a-InGaZnO4 (low density, 5.24 g/cc), H atom (neighbours Zn at 1.71 Å (which has 3 O), Zn at 1.73 Å (4 O); nearest O at 2.89 and 2.97 Å) at an O vacancy holding one H (charge 0; as H on metal; the missing O was bonded to 2 In and 2 Zn; nearest metals Zn at 1.8 Å, Zn at 2.0 Å, Ga at 3.3 Å, In at 3.3 Å and In at 3.4 Å) by r2SCAN (remark: not checked against measurements; a learned potential made the glass; it may ionize in a larger cell; this form is never the stable one in HSE06) → isotropic ¹H hyperfine coupling 15.1 MHz, principal ¹H hyperfine value (smallest in size) 13.8 MHz, principal ¹H hyperfine value (middle in size) 14.4 MHz, principal ¹H hyperfine value (largest in size) 17.1 MHz